First-principles data

When LuRu6P4 (No. 187) is calculated with DFT-r2SCAN, the v_F (rms) is 3.55 10⁵ m/s, the unscreened plasma frequency along a is 2.24 eV, the plasma frequency for light polarized along b is 2.24 eV and the c-axis plasma frequency is 4.36 eV. We ran HSE06+D3 on (C6H16O2N4)F2 (P21/c) and found that its calculated E_g^dir is 5.01 eV, its mass per unit volume is 1.43 g/cm³ and its E_hull (compound itself excluded from the hull) is 129 meV atom⁻¹. We ran DFT-r2SCAN on the (111) surface of Sc12Ni6In (Im-3) and found that its WF is 3.63 eV. We ran DFT-r2SCAN on Sr2GeO4 (No. 14) and found that its lattice thermal conductivity along the a axis at room temperature from the Boltzmann transport equation with r2SCAN is 1.77 W/(m·K), its phonon thermal conductivity along b at room temperature from r²SCAN Boltzmann transport calculations is 2.49 W/(m·K), its lattice thermal conductivity κ_L in the c direction at room temperature from the phonon BTE with the r2SCAN functional is 1.79 W/(m·K), its phonon mean free path at which the normalized cumulative κ_L reaches 0.5 (BTE with r2SCAN, T = 300 K) is 14.6 nm, its mean κ_lat at room temperature with no phonon–isotope scattering (r2SCAN phonon BTE) is 2.00 W/(m·K) and its Γ_4ph/Γ_total of heat-carrying phonons at room temperature (r2SCAN, BTE) is 10.1 %. We ran anisotropic Eliashberg theory in r²SCAN on Zr3Rh3In (No. 63) and found that its anisotropic Eliashberg T_c (r2SCAN) is 0.6 K. When Cd3Te2S (110) (No. 36) is calculated with r²SCAN+rVV10, the surface energy per unit area is 0.39 J m-2. We ran DFT-HSE06 on Ba3Sb2P (No. 189) and found that its calculated E_g^dir is 1.30 eV, its mass per unit volume is 4.79 g/cm³ and its E_hull (compound itself excluded from the hull) is 16 meV atom⁻¹. When ordered Mg0.5Cd0.5SnP2 (No. 82) is calculated with Boltzmann equation in r²SCAN+rVV10, the wave-like tunneling fraction of the lattice thermal conductivity at room temperature from the Boltzmann transport equation with r2SCAN is 0.34 %, the r2SCAN+rVV10 anisotropy ratio (max/min) of the lattice thermal conductivity at room temperature is 1, the lattice thermal conductivity along the least conductive direction at room temperature (dispersion-corrected r2SCAN) is 14.57 W/(m·K), the mean relative phonon linewidth at room temperature (dispersion-corrected r2SCAN) is 0.6 % and the direction-averaged lattice contribution to the thermal conductivity at room temperature from Boltzmann transport theory at the r2SCAN level is 14.57 W/(m·K).